According to PBEsol, a 2D form of Bi2Sb4Te6Se3 has an alloy formation energy referenced to the corresponding Bi2Sb4Te9 and Bi2Sb4Se9 sheets of 9.717 meV/atom. At the AM05 level, YScCu2 (P4/mmm) shows a density of states N(E) averaged over approximately E_F ± 0.4 eV of 0.758 states/eV per atom, a Hill shear modulus of 41.40 GPa and an E_VRH of 107.6 GPa. According to PBE, Cd2MgZnTe4 (I-4) has a calculated maximum bandgap in the neighbourhood of the Fermi energy of 1.060 eV and a calculated E_gap (HOMO-LUMO) of 1.060 eV. According to PBE, the In_Ge defect in GeSi4C (P3m1) (under -2% of biaxial strain in the (0001) plane (on the ordered crystal's own axes), 1 in 4) has a density of states N(E) averaged over approximately E_F ± 0.4 eV of 0.195 states/eV per atom. According to PET-OMAD-S (machine-learned potential), TaNbC2 (C2/m) has a volume of 11.0 Å³ per atom. At the PBEsol level, the (10-10) surface of MgYAg (P-62m) (19.6 Å film) shows a density of states N(E) averaged over approximately E_F ± 0.2 eV of 0.938 states/eV per atom. At the r2SCAN level, the (11-20) surface of Zn2SSe (P3m1) (5.9 Å film) shows a calculated E_g^dir of 2.947 eV. According to PBE, CdCuAl4O8 (F-43m) (remark: doubtful) has a density of states N(E) averaged over approximately E_F ± 0.4 eV of 0.244 states/eV per atom and a spin polarization P close to the Fermi level of -76.85 %.